Mo$_2$N in I4$_1$/amd, no. 141, free-standing 0.55 nm diameter [110] nanowire, wire stoichiometry Mo$_8$N$_4$, 12 atoms in the 1D unit cell by RPBE on rescaled r2SCAN geometries (remark: partly reconstructed from the ideal cut; functionals differ widely on its moments; its moments gain little, and may vanish with more k-points) => maximum atomic magnetic moment 0.00 μB
Ir in Fm$\bar{3}$m, no. 225, free-standing 0.68 nm thick (110) film, 5-atomic-layer slab, ordered Cl adsorption on the top side at a coverage of 9.5 × 10¹⁴ atoms/cm² by RPBE on rescaled r2SCAN geometries (remark: functionals differ widely on its moments) => maximum atomic magnetic moment 0.00 μB
Pt in Fm$\bar{3}$m, no. 225, free-standing 0.86 nm diameter [100] nanowire, 15-atom repeat unit by DFT (PBEsol) (remark: another spin state competes) => maximum atomic magnetic moment 0.18 μB, lowest signed atom-resolved magnetic moment (positive along the largest moment) 0.02 μB, signed sum of atomic magnetic moments in the 15-atom cell 1.23 μB
ZrN in Fm-3m, free-standing 0.49 nm thick (110) film, 3 atomic layers by PBEsol on rescaled r2SCAN geometries => maximum atomic magnetic moment 0.16 μB, lowest signed atom-resolved magnetic moment (positive along the largest moment) -0.02 μB, signed sum of atomic magnetic moments in the 6-atom cell 0.28 μB
AlCo in Pm$\bar{3}$m, no. 221, free-standing 0.85 nm diameter [110] nanowire, wire stoichiometry Al$_{10}$Co$_{10}$, 20 atoms in the 1D unit cell by DFT (PBEsol) => maximum atomic magnetic moment 1.23 μB, lowest signed atom-resolved magnetic moment (positive along the largest moment) -0.97 μB, signed sum of atomic magnetic moments in the 20-atom cell 0.80 μB
Mo in Im-3m, free-standing 0.63 nm thick (100) film, 4 atomic layers by PBEsol on rescaled r2SCAN geometries (remark: functionals differ widely on its moments) => maximum atomic magnetic moment 0.00 μB
NiAl in Pm-3m, free-standing 0.46 nm diameter [100] nanowire, 4 atoms per repeat, as Al2Ni2 by RPBE on rescaled r2SCAN geometries (remark: the relaxation wasn't fully converged; its moments gain little, and may vanish with more k-points) => maximum atomic magnetic moment 0.07 μB, lowest signed atom-resolved magnetic moment (positive along the largest moment) 0.02 μB, signed sum of atomic magnetic moments in the 4-atom cell 0.18 μB
Rh in Fm$\bar{3}$m, no. 225, free-standing 0.81 nm diameter [110] nanowire, 10-atom repeat unit by DFT (r2SCAN) (remark: magnetic here, unlike the bulk, perhaps spuriously; functionals differ widely on its moments; a lower magnetic state may have been missed) => maximum atomic magnetic moment 1.08 μB, lowest signed atom-resolved magnetic moment (positive along the largest moment) 0.76 μB, signed sum of atomic magnetic moments in the 10-atom cell 8.98 μB
Ta in Im$\bar{3}$m, no. 229, free-standing 1.81 nm thick (111) film, 19-layer slab by PBEsol on rescaled r2SCAN geometries (remark: functionals differ widely on its moments) => maximum atomic magnetic moment 0.00 μB
Si in Fd$\bar{3}$m, no. 227, cleavage through a sheet of P on Si sites in the (111) plane, P coverage 1.95 atoms nm⁻² or 1 per 4 primitive 1×1 cells, no net cell charge, cleavage through a 2.36 Å interlayer gap by DFT (r2SCAN) => largest site magnetic moment with the two halves pulled rigidly apart by 0.65 Å 0.11 μB, largest site magnetic moment with the two halves pulled rigidly apart by 0.9 Å 0.19 μB, largest site magnetic moment with the two halves pulled rigidly apart by 1.4 Å 0.23 μB, largest site magnetic moment with the two halves pulled rigidly apart by 2.2 Å 0.26 μB, largest magnetic moment on any atom after complete rigid separation 0.26 μB
Co in Fm-3m, free-standing 0.56 nm diameter [111] nanowire, 14 atoms per repeat by r2SCAN on rescaled PBEsol geometries (remark: a lower magnetic state may have been missed) => maximum atomic magnetic moment 2.11 μB, lowest signed atom-resolved magnetic moment (positive along the largest moment) 1.87 μB, signed sum of atomic magnetic moments in the 14-atom cell 27.80 μB
WSi2 in I4/mmm, free-standing 0.68 nm thick (110) film, 3 atomic layers, with 5.6 F atoms/nm² adsorbed in an ordered layer on the top face by RPBE on rescaled r2SCAN geometries => maximum atomic magnetic moment 0.26 μB, lowest signed atom-resolved magnetic moment (positive along the largest moment) 0.00 μB, signed sum of atomic magnetic moments in the 10-atom cell 0.43 μB